Sr-Cu compound SrCu<sub>2</sub> (P6/mmm, No. 191) by anisotropic Eliashberg theory in PBEsol → critical temperature within the anisotropic Migdal–Eliashberg formalism 0.0 K
mercury niobium oxide HgNbO<sub>3</sub> (C2/m, No. 12) by r2SCAN+D4 → static relative permittivity 14
Mg2PdGa (P63/mmc) by PBEsol → heat of formation -0.5 eV per atom
AlSi7O5N7 (P1) by r2SCAN → density 2.78 g/cc, energy relative to competing phases 49 meV atom⁻¹, atomization energy per atom 6.17 eV per atom
2H-PbI2 (P-3m1), carriers: electrons by full matrix elements in PBEsol, on HSE06's bands → μ<sub>n</sub> computed using full matrix elements 45 cm²/Vs
KHgScTe3 (Cmcm) by r2SCAN → density 5.62 g/cc, energy relative to competing phases 43 meV atom⁻¹, atomization energy per atom 3.04 eV per atom
cubic potassium hexachlorotellurate(IV) by r2SCAN+rVV10 → density 2.75 g/cc, energy relative to competing phases 15 meV atom⁻¹, atomization energy per atom 2.87 eV per atom; vs experiment: K2TeCl6 (phase not stated): density 2.645 g/cm³
radium ruthenium boride RaRu<sub>2</sub>B<sub>2</sub> (I4/mmm, No. 139) by PBEsol → resistivity of a square wire of width 8 nm at 300 K 116.4 uOhm cm